First-principles data

According to PBE, K2TiReO6 in Fm-3m, no. 225 has a net magnetization of 0.00 μ_B/atom.
At the diffusion Monte Carlo on cohesion (with LDA's fixed nodes, against r2SCAN+rVV10) level, SbSeI in P3m1 shows a cohesive energy correction ΔE_coh from diffusion quantum Monte Carlo of -0.23 eV/atom.
At the PBEsol+DMFT at 600 K, paramagnetic level, SrCoCl4 in I41/a (double counting: following, kelvin: 600) shows a maximum persistent local magnetic moment along one axis in the paramagnetic state (DMFT) of 2.9 μB and a largest equal-time local moment ⟨m_z²⟩^(1/2) from dynamical mean-field theory (DMFT) of 2.90 μB.
According to HSE06, thiocyanogen (C2N2S2) in C2, no. 5 has a computed E_g^dir of 3.01 eV.